Computed values

Nb8Au (I4/mmm) was studied in DFT (PBEsol), where its bulk modulus equals 190 GPa. Within rev-vdW-DF2, NbMoWSSe5 (Cm) is found to have a calculated band gap of 0.00 eV. Within HISS, Zr2ZnSi (Amm2) is found to have a density of states within about 0.4 eV of the Fermi level of 0.446 states/eV per atom. A neutral Ba-on-Ta antisite (Ba_Ta) in Ba3ScTa2O9 (P-3m1) (30-atom cell, from the pure elements) was studied in r2SCAN+rVV10, where its formation energy equals 5.64 eV. Within HSE06 hybrid DFT, W2MoSe2Te4 (P-6m2) is found to have a calculated widest gap near the Fermi level of 0.373 eV and a calculated gap between filled and empty levels of 0.373 eV. The (001) surface of BaPdZn2 (Cmcm) (11.3 Å film) was studied in DFT-LDA, where its density of states within about 0.2 eV of the Fermi level equals 0.484 states/eV per atom. Within PET-OMat-S (machine-learned potential), Si substituting for Sn (Si_Sn) in NiAs-type SnCu (P6_3/mmc) (1 in 16) is found to have a substitution energy of 0.53 eV. Within r2SCAN meta-GGA, Zr3Pt3Zn2Ga (Amm2) is found to have a mean distance from Zn to its 4 nearest neighbours of 2.642 Å. The (001) surface of CaAlF6 (Fm-3m) (8.1 Å film) was studied in r2SCAN-L, where its work function equals 9.37 eV. Within HSE06 hybrid DFT, Fe substituting for Mn (Fe_Mn) in Na2MnSnO4 (P2/m) (1 in 4) (remark: doubtful: it includes the strain energy of another functional's geometry) is found to have a substitution energy of 0.62 eV. The (110) surface of ScTa4Fe5 (P4/mmm) (8.6 Å film) was studied in HISS (remark: doubtful), where its work function equals 4.41 eV. Within HSE06 hybrid DFT, Ti substituting for Hf in HfSb (P213) (1 in 16) is found to have a density of states within about 0.4 eV of the Fermi level of 0.350 states/eV per atom. Within r2SCAN+D3(BJ)-ATM, a neutral Te vacancy (Vac_Te) (next to 3 Cu and 1 Ta) in Cu6TaVTe8 (P-4m2) (32-atom cell, from the pure elements) is found to have a formation energy of 3.85 eV. Within HSE06 hybrid DFT, a neutral Pb vacancy in Sc2PbZrO6 (Pmn21) (40-atom cell, from the pure elements) is found to have a formation energy of 3.19 eV. Within DFT-LDA, a neutral Pd interstitial (Pd_i) in YPd2Si (P6_3/mmc) (32-atom cell, from the pure elements) (remark: doubtful: it includes the strain energy of another functional's geometry) is found to have a formation energy of -0.69 eV. PtPdSi2 (Pmc21) was studied in DFT (PBEsol), where its density of states within about 0.4 eV of the Fermi level equals 0.253 states/eV per atom. Within r2SCAN-L, YMn2B2 (I4/mmm) (remark: doubtful: it includes the strain energy of another functional's geometry) is found to have a formation energy of -0.39 eV/atom. Ti substituting for Ba (Ti_Ba) in barium nickelate (P6_3mc) (1 in 6) was studied in DFT-LDA, where its net spin moment of the cell equals 2 μB and its largest spin moment on one atom equals 0.400 μB. Within optB88-vdW, Ta6Re6S23Cl (P1) is found to have a density of states within about 0.4 eV of the Fermi level of 0.280 states/eV per atom. Within DFT (PBEsol), the (010) surface of Ge3SSeTe (Cm) (4.0 Å film) is found to have an ionization potential of 4.91 eV. The (100) surface of RbAuSeS2 (C2/c) (12.1 Å film) was studied in HSE06 hybrid DFT (remark: doubtful: the cells may differ in a second way, such as a distortion that only some of them made, so their differences needn't come from the stated change), where its calculated smallest direct gap equals 2.628 eV. The (101) surface of Ta5Mo4Pt (P4/mmm) (12.6 Å film) was studied in r2SCAN meta-GGA (remark: doubtful: the cells may differ in a second way, such as a distortion that only some of them made, so their differences needn't come from the stated change), where its mean distance to the nearest neighbour equals 2.688 Å and its shortest distance between two atoms equals 2.590 Å. Within DFT (PBEsol), CdZnS2 (Pmc2_1) is found to have a volume of 21.8 Å³/atom. A (010) film of RuSnSe (about 9 Å thick (on the ordered crystal's own axes), with S for the outermost Se) was studied in HSE06 hybrid DFT, where its density of states within about 0.2 eV of the Fermi level equals 0.401 states/eV per atom.